DFT results

Co$_2$RhSc$_2$Sn$_2$ (Cm) | DFT-r2SCAN | mean distance from Co to its 11 nearest neighbours: 2.777 Å